Q: What does r2SCAN with HSE06 band edges give for Ca vacancy in BaCa2MgSi2O8 (P-3) (in the growth that favours it most)?
A: The formation energy with Fermi level at valence band top (charge +2) is 3.52 eV, the formation energy with Fermi level at valence band top (charge +1) is 4.47 eV, the formation energy with Fermi level at valence band top (charge 0) is 4.20 eV, the formation energy with Fermi level at valence band top (charge -1) is 4.58 eV and the formation energy with Fermi level at valence band top (charge -2) is 6.58 eV.

Q: What does r²SCAN give for N hopping between interstitial positions in fcc nickel (Fm-3m, No. 225)?
A: The migration barrier (in all three dimensions) is 1.25 eV.

Q: What does PBE0 give for the H_i-Li_Ga associate in β-gallia (C2/m, No. 12) (remark: the host may rearrange around Li_Ga–H_i(+2))?
A: The binding energy (positive if they attract) (Li_Ga(+1) + H_i(+1) → Li_Ga–H_i(+2)) is 0.41 eV.

Task: estimate the r²SCAN result for BiFeIrO6 (P-31c, No. 163).
Answer: site moments (Ir) 0.44 μB

Task: estimate the r²SCAN result for the (010) face of Y3Ag2Al3 (Cmcm, No. 63) (outermost layer 2 Y, subsurface 2 Al).
Answer: tensile surface stress averaged over directions 0.4 N/m

Task: estimate the r²SCAN result for the (010) surface of Ba6Ga2O (P21/c) (ending in Ba over Ba and Ga).
Answer: surface energy 0.3 J/m2

Q: What does HSE06 give for the (010) face of Ba3ScBi3 (P21/c, No. 14) (outermost layer Bi, subsurface Ba, a half-occupied layer of Ba, a half-occupied layer of Ba and ScBi2, from the bulk band edges)?
A: The electron affinity is 2.1 eV.

Q: What does r²SCAN give for a neutral Ta vacancy in LaTaO4 (Cmc21) (Ta-rich)?
A: The formation energy is 15.1 eV.

Task: estimate the HSE06 result for O_As in In8As7P (F-43m, No. 216) (on the 4a site, fractional coordinates 0, 0, 0) (remark: further charges may be stable).
Answer: transition level above valence band (+1/0) 0.53 eV and transition level below conduction band (+1/0) 0.00 eV

Task: estimate the r2SCAN with HSE06 band edges result for Mg_Tb in Tb3CuSnS7 (P63, No. 173) (remark: further charges may be stable; 4f levels left out).
Answer: transition level above valence band (0/-1) 0.66 eV and transition level below conduction band (0/-1) 1.90 eV

Q: What does r2SCAN+rVV10 with HSE06 band edges give for In on Cd's site in AgCd2InSe4 (I-42m)?
A: The transition level above valence band (+1/0) is 1.18 eV and the transition level below conduction band (+1/0) is 0.01 eV.

Q: What does r2SCAN+U give for the (010) face of CaMoO3 (P21/c, No. 14) (outermost layer 2 O, subsurface O)?
A: The outer atoms move out from slab middle (O) is -0.20 Å.

Q: What does r2SCAN+rVV10 with HSE06 band edges give for Li_Cd in Mg2CdSe3 (Cc, No. 9) (remark: further charges may be stable)?
A: The transition level above valence band (0/-1) is 0.80 eV and the transition level below conduction band (0/-1) is 2.09 eV.

Q: What does r²SCAN give for the (001) face of BaAu2Al (Pnma, No. 62) (outermost layer Au, subsurface Al)?
A: The surface energy is 0.7 J/m2.

Task: estimate the r2SCAN+rVV10 result for YHCl2 (P63/mmc, No. 194).
Answer: layer thickness between outermost nuclei 3.51 Å, layer strain when freed 0.0 %, layer spacing in the crystal 6.48 Å and shortest contact between layers 3.67 Å

Task: estimate the HSE06 result for the Zn_In-N_O associate in bixbyite indium sesquioxide (Ia-3, No. 206).
Answer: binding energy (positive if they attract) (Fermi level at mid-gap) 2.45 eV, binding energy (positive if they attract) (Fermi level at the conduction band's bottom) -0.39 eV and binding energy (positive if they attract) (between neutral defects) 1.48 eV

Task: estimate the HSE06 result for the (001) face of Ge7Si25 (P1, No. 1) (outermost layer Ge2Si2, subsurface 4 Si, from the bulk band edges).
Answer: ionization potential 5.0 eV

Q: What does r²SCAN give for the (101) face of BaCaV2O7 (Pnma, No. 62) (outermost layer 2 O, subsurface Ca)?
A: The surface energy is 0.6 J/m2.

Task: estimate the r²SCAN result for a random alloy of Ba0.754Ca0.246O (Fm-3m).
Answer: volume 20 Å³/atom

Q: What does r²SCAN give for a dilute Te impurity in epsilon-tungsten semicarbide (remark: it replaces W; with a chemical potential of 0.0 eV for the replaced atom)?
A: The heat of solution from its element is 5.23 eV.

Q: What does HSE06 give for H_i in HgGa4As4Se (R3m, No. 160)?
A: The transition level above valence band (+1/0) is 0.98 eV and the transition level below conduction band (+1/0) is 0.00 eV.

Q: What does r²SCAN give for the (001) face of Y2Sc3Rh2 (C2/m, No. 12) (outermost layer Sc, subsurface Rh)?
A: The work function is 3.0 eV.

Task: estimate the r²SCAN result for the (010) surface of Y3Pd3InAl2 (Amm2) (ending in Al over YPdIn).
Answer: work function 4.1 eV

Task: estimate the r²SCAN result for ZrRhP (Pnma, No. 62).
Answer: formation energy -1.4 eV/atom